Calculated properties

According to PBEsol, Ca₃AsP (space group Pm3̄m, #221) (remark: doubtful: the gap is so narrow that the bands may be crossed or inverted) has a theoretical band gap Eg of 0.14 eV. At the HSE06@PBE level, SbBr₃ (antimony(III) bromide) (space group C2/m, #12) (-2.4% [100] uniaxial strain, lateral dimensions fixed) shows a theoretical Eg (direct) of 2.832 eV. At the PBEsol level, SnPbS₂ (space group R3̄m, #166) shows a cell length a of 4.116 Å, a unit-cell parameter c of 20.18 Å, a calculated density of 6.562 g/cm^3, an average nearest-neighbor distance of 2.895 Å, a minimum first-shell distance around S of 2.877 Å and a first-shell S bond distance (max.) of 2.946 Å. Experimentally, SnPbS2 (teallite, Pnma) has a density of 6.36 g/cm³. At the RPBE level, SnInAg (space group Cm, #8) (biaxially strained by +2% in the (010) plane) shows a N(E) within ~0.2 eV of EF of 0.454 states/eV per atom. According to MACE-MPA-0 (machine-learned potential), YScO₃ (space group P3m1, #156) (remark: doubtful: the cell is unstable against strain in DFT) has an elastic stiffness c11 of 230.0 GPa, an elastic stiffness c12 of 131.8 GPa, an elastic stiffness c13 of 93.54 GPa, an elastic stiffness c33 of 160.9 GPa and an elastic stiffness c44 of 76.29 GPa. According to LDA, SnMn (space group P2₁3, #198) has a N(E) within ~0.2 eV of EF of 0.626 states/eV per atom, a DOS spin polarization near EF of -26.50 % and a largest atomic spin magnetic moment of 2.744 Bohr magnetons. According to PET-OMat-S (machine-learned potential), CuPt-ordered InGaAs2 (space group R3m) (+2.4% biaxial strain in the (0001) plane) has an atomic volume of 27.8 A^3/atom. According to PBEsol, NiO (nickel monoxide) (space group R3̄m, #166) (biaxially strained by -1.2% in the (112̄0) plane) has a unit-cell parameter c of 7.005 Å, a calculated density of 7.172 g/cm^3, an average nearest-neighbor distance of 2.035 Å, a minimum first-shell distance around Ni of 2.035 Å, a first-shell Ni bond distance (max.) of 2.062 Å and a strain perpendicular to the (112̄0) plane of 1.321 %. When unstrained NiO (trigonal, R-3m) is measured, the density is 6.853 g/cm³ (300 K, X-ray density). When unstrained NiO (β, trigonal, R-3m) is measured, a = 2.952, c = 7.243 Å.